Within RPBE, F diffusion along the Σ5 (310)[001] symmetric tilt grain boundary in fcc Cu (remark: the same calculation in r2SCAN missed its lab check) is found to have a relative energy of substitutional F, referenced to the most stable F state there of 0.00 eV, an energy of the F_Cu–V_Cu pair relative to the most stable F state there of 0.38 eV and an interstitial F energy relative to the most stable F site there of 0.20 eV.